Computed values

According to r²SCAN+U, VO2 [I4/mmm, no. 139] has a magnetic moment per atom of 0.00 Bohr magnetons per atom.
At the r²SCAN level, Cu3InS3 [R-3, no. 148] shows a magnetic moment per atom of 0.00 Bohr magnetons per atom.
According to r²SCAN, Na2ZnCo2O5 [P2_1/m, no. 11] has a magnetic moment per atom of 0.00 Bohr magnetons per atom.
At the r²SCAN level, Sr3Rh8B6 [Fmmm, no. 69] shows a magnetic moment per atom of 0.00 Bohr magnetons per atom.
At the GGA-PBE level, Ca3Ni [Pnma, no. 62] shows a magnetic moment per atom of 0.00 Bohr magnetons per atom.
According to HSE06, Li2LuYO4 [Pc] has a magnetic moment per atom of 0.00 Bohr magnetons per atom.
At the r²SCAN level, NdMg2Si2 [P4/mmm] (remark: 4f moments left out) shows a magnetic moment per atom of 0.00 Bohr magnetons per atom.
According to r²SCAN+rVV10, RaSnCl6 [R-3, no. 148] has a magnetic moment per atom of 0.00 Bohr magnetons per atom.